Computed values

According to r2SCAN, monoclinic MgZn₇O₈ [Cm] has a magnetic moment per atom of 0.00 μB per atom.